We ran DFT (r2SCAN) on VScAsPO₈ (space group Cm) and found that its largest spin moment on one atom is 1.858 μB and its energy of mixing from ScVP2O8 and ScVAs2O8 in the C2/m structure is 6.969 meV/atom.